Σ5 (310)[001] symmetric tilt coincidence-site-lattice boundary in CsCl-type NiAl with Sn occupying the Ni site, areal solute density 1/0.78 nm⁻² by r²SCAN (remark: not checked against measurements) => E_seg at the most stable segregation site, relative to a substitutional site in bulk NiAl (negative if bound) -1.82 eV